r²SCAN+rVV10//rev-vdW-DF2 run on cyclo[CCHCHCHCH]/PtSi(011), Si-terminated (axes b < a < c) (remark: the same calculation in rev-vdW-DF2 missed its lab check) finished: formation energy w.r.t. CH4(g) + H2(g) = 5.89 eV
r²SCAN ΔSCF on r²SCAN+rVV10 geometries run on bare Al(111), O atom (bonded to C, and to Al of the surface) of intact adsorbed acetic acid, coverage 0.91 per nm² (remark: its lab check passed, but had no case like this) finished: O 1s core-electron binding energy (CEBE) from E_F on a scale anchored to one measured line = 531.06 eV
r²SCAN run on amorphous-phase InGaZnO4, O atom (bonded to 1 In and 2 Ga; 2.93 Å from the defect) at an O vacancy holding two H (charge +2; as one H on metal and a hydroxyl; the missing O was bonded to 3 In and 1 Zn; nearest metals In at 2.0 Å, In at 2.3 Å, In at 2.4 Å, Zn at 2.4 Å and Zn at 3.0 Å) (remark: not checked against measurements; a learned potential made the glass; without the cell's charged background, about 0.2 eV higher per unit of positive charge; with the core hole its sign may differ) finished: O 1s binding energy shift in the initial-state approximation, relative to the O mean in the pristine film = -0.11 eV, defect-induced initial-state shift in the O 1s binding energy of the same atom = 0.05 eV
one-shot HSE06 on r²SCAN+rVV10 orbitals and geometries run on freestanding (101)-oriented tetragonal ZrO2 (P42/nmc) thin film with a thickness of 5 cation layers, 4 O replaced with 4 NH per face per 45 Å² surface unit cell, indices based on a 3.6 × 3.6 × 5.2 Å unit cell (remark: not checked against measurements; sensitive to the arrangement of H; the k-mesh can miss a band edge) finished: E_ea relative to the bulk conduction-band edge (mean of both sides) = 0.90 eV
r²SCAN+rVV10 run on initially bare rutile SnO2(110), after adsorbing 0.8 HCl per nm², 1.29 nm² cell (remark: sensitive to the slab's thickness) finished: total number of ruptured back bonds in the cell = 0.0
ωB97M-V/SMD//B3LYP-D4 with no outer waters run on aqueous [AsO2(HO2)2(OH)]²⁻, trigonal bipyramidal, singlet, ligand bound by 2 O, protonated at O ×2; ligand, in any protonation state: peroxide finished: HOMO energy = -9.150 eV, LUMO energy (may be a diffuse state) = 0.963 eV, implicit solvation energy = -885.4 kJ mol⁻¹, dipole moment (origin at the center of mass) = 3.16 D
HSE run on O-deficient site (V_O) with added F close to the a-Al2O3/a-In3GaZn2O8 interface, distance from interface 2 into the amorphous In3GaZn2O8: 6.7 Å (remark: one site in one model; the defect moves or rebonds away from this site; a lower structure may be missing; not checked against measurements) finished: binding energy relative to interstitial F 5.9 Å into amorphous In3GaZn2O8, bound positive, Fermi level at the amorphous In3GaZn2O8 valence band edge = -0.32 eV, binding energy versus interstitial F 5.9 Å into amorphous In3GaZn2O8, positive if bound, E_F at the center of the a-In3GaZn2O8 band gap = -0.32 eV, fluorine binding energy with respect to interstitial F 5.9 Å into amorphous In3GaZn2O8 (positive = bound), Fermi level at the conduction-band minimum of amorphous In3GaZn2O8 = -0.32 eV
GGA-PBEsol run on wurtzite Al0.67Sc0.33N with Ca on 8.33% of the cation sites and Si on 8.33% of the cation sites, stress-free, one quasi-random Al24Sc16Si4Ca4N48 cell, single domain (remark: not checked against measurements) finished: elastic modulus C11 = 261 GPa, elastic modulus C12 = 141 GPa, elastic modulus C13 = 124 GPa, elastic modulus C33 = 161 GPa, elastic modulus C44 = 87 GPa
r²SCAN run on cubic titanium nitride (Fm-3m, No. 225), unsupported (100) film with a thickness of 0.64 nm, made, 3 atomic layers thick, top surface covered by an ordered chlorine overlayer at 5.6 atoms nm⁻² finished: DOS at E_F per conductor atom = 0.332 states/(eV atom)
DD-PBE0 run on nitrogen incorporated in place of oxygen in an amorphous oxide of In, Ga and Zn in the atomic ratio 1:2:1, E_F = CBM, chemical-potential references ½N2, ½O2 (remark: a learned potential made the glass; not checked against measurements, and a related check on crystals missed; a single hole may be bound too weakly) finished: std. dev. of formation energy over sites, q = 0 = 0.20 eV
HSE run on an O vacancy near the interface of amorphous HfO2 on amorphous InGaZn4O7, 1.8 Å into the amorphous HfO2 from interface 1, at a site bonded to 3 Hf (remark: one site in one model; shallow levels aren't counted; the defect moves or rebonds away from this site; a lower structure may be missing) finished: lowest-formation-energy charge state across the whole amorphous InGaZn4O7 band gap = 2 e
PW6B95-D3(BJ)//ωB97X-D3(BJ) run on the gas-phase protolysis MoCl5 + CH3CH(CH3)OH → Mo(CH3CH(CH3)O)Cl4 + HCl (remark: the same calculation in ωB97M-V missed its lab check on activation energies) finished: 298 K activation enthalpy for the doublet channel measured from the separated-reactant asymptote = -6.3 kJ mol⁻¹